Computed values

crystal & space group & case & theory & computed minimum vertical band gap [eV] \\
\hline
GaBP2 & R3m & +1% biaxial strain in the (0001) plane & HSE06 & 1.985 \\